Simulation summary

Crystal  Symmetry  System  Functional  Result
Rh  Fm-3m  randomly distributed substitutional Ta on Rh sites, 2.9 defects per 100 lattice sites  PBEsol  density 12.9 g cm⁻³; ΔV/V0 vs. the defect-free crystal with equal site count (uncertainty ≥ 0.5 percentage points) 0.8 %
solid Fe(C8H7)(C5H5) (C8H7 has SMILES CC#Cc1ccc[cH-]1)  -  molecular crystal, space group P-1, 4 formula units per primitive cell  rev-vdW-DF2  density 1.525 g cm⁻³; lowest zone-centre optical phonon wavenumber 23 cm^-1
solid Mg2(NiPr2)2(tBu)2  -  4 formula units per primitive cell of the P21/c molecular crystal  rev-vdW-DF2  density 1.025 g cm⁻³; lattice parameter (unique axis) 12.485 Å
RuAl  Pm-3m  randomly placed Zr atoms on Al sites, 6.1 per 100 lattice sites, or 12% of the Al sites  PBEsol  density 8.25 g cm⁻³; ΔV/V0 vs. the defect-free crystal with equal site count (uncertainty ≥ 0.5 percentage points) 3.7 %
solid Fe(C5H4Cl)(C5H5) (C5H4Cl has SMILES Clc1cc[cH-]c1)  -  molecular crystal, space group P21/c, 8 formula units per primitive cell, an ordered model of a disordered crystal  rev-vdW-DF2  density 1.725 g cm⁻³; lattice parameter (unique axis) 11.227 Å
Ru  P6_3/mmc  randomly distributed substitutional Pd on Ru sites, 3.1 defects per 100 lattice sites  PBEsol  density 12.7 g cm⁻³; ΔV/V0 vs. the defect-free crystal with equal site count (uncertainty ≥ 0.5 percentage points) 0.2 %
tetragonal (P42/nmc) Hf0.25Zr0.75O2 with Mg on 3.12% of the cation sites and compensating vacancies on 1.56% of the O sites  -  stress-free, one quasi-random Zr24Hf7MgO63 cell  r2SCAN+rVV10  density 6.966 g cm⁻³; effective phonon frequency of the polar modes 196 cm^-1
solid Fe(C15H19O)(C5H5) (C15H19O has SMILES c1c[cH-]c(OC2C3CC4CC(C3)CC2C4)c1)  -  4 formula units per primitive cell of the P21/c molecular crystal  rev-vdW-DF2  density 1.484 g cm⁻³; lattice parameter (unique axis) 13.494 Å
scandium and vanadium co-doped HfO2, monoclinic P21/c polymorph, 3.12% and 3.12% of cation sites respectively  -  stress-free, Hf30ScVO64 SQS supercell, one configuration  r2SCAN+rVV10  density 9.866 g cm⁻³; effective phonon frequency of the polar modes 334 cm^-1